Computed values

[HSE06] V5Fe (#65): average volume per atom = 12 Å^3/atom
[HSE06] Ag3AsS4 (#31): computed direct band gap = 1.717 eV, mh* (harmonic average over directions) = 0.672 m₀